{"compound": "tetragonal ZrTlRb2OF5", "space_group": "No. 107", "method": "r2SCAN", "calculated VBM–CBM gap [eV]": 4.50}
{"compound": "monoclinic CuPd8Ni2", "space_group": "No. 12", "method": "r2SCAN", "electric field gradient Vzz at Ni [×10²¹ V/m²]": 2.90, "η of the EFG at Ni": 0.75, "Ni NQCC (absolute value) [MHz]": 11.4, "Ni NQR frequency ν_NQR (highest line) [MHz]": 6.19, "electric field gradient Vzz at Cu [×10²¹ V/m²]": -0.13, "η of the EFG at Cu": 0.67}
{"compound": "tetragonal Ir6FeV", "space_group": "No. 123", "method": "r2SCAN", "NN Ir–Ir separation [Å]": 2.67, "NN V–Ir separation [Å]": 2.67, "NN Fe–Ir separation [Å]": 2.69}
{"compound": "orthorhombic Pt2V3Ti3", "space_group": "No. 25", "method": "r2SCAN", "calculated VBM–CBM gap [eV]": 0.00}